First-principles data

r²SCAN+D4 predicts that GeSe in #63 has a density of 4.74 g/cm³, an energy above competing phases of 21 meV/atom and a states at Fermi level of 0.07 per eV per atom. Experiment gives GeSe (orthorhombic, Pnma) a density of 5.6 g/cm³ (298 K). r²SCAN gives B13C2 in R-3m a density of 2.46 g/cm³, an energy above competing phases of -7 meV/atom, a cohesive energy of 6.47 eV/atom and a states at Fermi level of 0.22 per eV per atom. When B6.5C (alloy, R-3m) is measured, the density is 2.44 g/cm³ (X-ray). r²SCAN predicts that Al$_3$Sr$_4$Ba$_2$Sb$_3$O$_{18}$ in #164 has a density of 6.25 g/cm³, an energy above competing phases of 18 meV/atom and a cohesive energy of 5.45 eV/atom. r²SCAN gives zinc beryllium telluride (ZnBeTe$_2$) in #115 a density of 5.36 g/cm³, an energy above competing phases of 19 meV/atom and a cohesive energy of 2.95 eV/atom. r²SCAN+rVV10 gives magnesium beryllium selenide (MgBeSe$_2$) in #33 a density of 3.75 g/cm³, an energy above competing phases of 45 meV/atom and a cohesive energy of 3.94 eV/atom. GGA-PBEsol gives V2WRu in Fm-3m a density of 11.80 g/cm³, an energy above competing phases of 34 meV/atom and a states at Fermi level of 0.44 per eV per atom. r²SCAN predicts that zirconium nitride (Zr$_5$N$_6$) in #194 has a density of 6.78 g/cm³, an energy above competing phases of 235 meV/atom, a cohesive energy of 6.83 eV/atom and a states at Fermi level of 0.29 per eV per atom. r²SCAN predicts that tantalum vanadium silicide (TaV$_2$Si) in #131 has a density of 9.06 g/cm³, an energy above competing phases of 173 meV/atom, a cohesive energy of 5.86 eV/atom and a states at Fermi level of 1.10 per eV per atom. r²SCAN+rVV10 gives ScSbO$_4$ in #88 a density of 5.44 g/cm³, an energy above competing phases of -80 meV/atom and a cohesive energy of 5.69 eV/atom. r²SCAN predicts that hexagonal GeO$_2$ has a density of 4.25 g/cm³, an energy above competing phases of 58 meV/atom and a cohesive energy of 4.95 eV/atom. Measurements on it find a density of 4.28 g/cm³ (hexagonal quartz-like) and a cohesive energy of 4.9094 eV per atom (hexagonal, 0 K). r²SCAN predicts that scandium zirconium nitride (Sc$_9$Zr$_{10}$N$_{20}$) in #166 has a density of 5.73 g/cm³, an energy above competing phases of 54 meV/atom, a cohesive energy of 6.85 eV/atom and a states at Fermi level of 0.19 per eV per atom. revTPSS predicts that thulium platinum arsenide (TmPtAs) in #187 has a density of 12.73 g/cm³ and a states at Fermi level of 0.38 per eV per atom. r²SCAN predicts that antiperovskite AlLa$_3$N has a density of 5.73 g/cm³, an energy above competing phases of -65 meV/atom, a cohesive energy of 4.92 eV/atom and a states at Fermi level of 0.46 per eV per atom. r²SCAN+rVV10 gives MgZn3Te4 in I-42m a density of 5.16 g/cm³, an energy above competing phases of 14 meV/atom and a cohesive energy of 2.75 eV/atom. HSE gives SnAg$_4$Ge$_3$P$_4$H$_{12}$I$_8$Br$_4$ in #1 a density of 3.62 g/cm³ and an energy above competing phases of -1 meV/atom. r²SCAN predicts that actinium scandium aluminum oxide (Ac$_2$ScAlO$_6$) in #148 has a density of 8.20 g/cm³, an energy above competing phases of 3 meV/atom and a cohesive energy of 6.88 eV/atom. r²SCAN+rVV10 gives thallium yttrium oxide (TlYO$_2$) in #166 a density of 8.11 g/cm³, an energy above competing phases of 92 meV/atom and a cohesive energy of 5.71 eV/atom. r²SCAN predicts that Mg$_3$Ca$_3$Te$_2$O$_{12}$ in #230 has a density of 4.24 g/cm³, an energy above competing phases of 11 meV/atom and a cohesive energy of 4.99 eV/atom. r²SCAN+U predicts that iron titanium vanadium oxide (FeTi$_{16}$V$_7$O$_{40}$) in #2 has a density of 4.40 g/cm³ and an energy above competing phases of 17 meV/atom. r²SCAN+rVV10 predicts that silver gold tantalum telluride (AgAu$_2$TaTe$_4$) in #112 has a density of 8.11 g/cm³, an energy above competing phases of 17 meV/atom and a cohesive energy of 3.84 eV/atom. r²SCAN gives rock-salt ScN in Fm-3m a density of 4.30 g/cm³ and a cohesive energy of 6.59 eV/atom. Experiment gives it a density of 4.21 g/cm³ (cubic, theoretical density) and a cohesive energy of 6.7 eV per atom (rock-salt). r²SCAN+rVV10 predicts that RbBaPdTaO6 in F-43m has a density of 7.82 g/cm³, an energy above competing phases of 72 meV/atom and a cohesive energy of 5.55 eV/atom. r²SCAN+rVV10 gives cesium potassium silicide (CsKSi$_2$) in #142 a density of 2.82 g/cm³, an energy above competing phases of 29 meV/atom and a cohesive energy of 2.97 eV/atom. BEEF-vdW predicts that Ba3SnO5 in P4/mmm has a density of 6.14 g/cm³.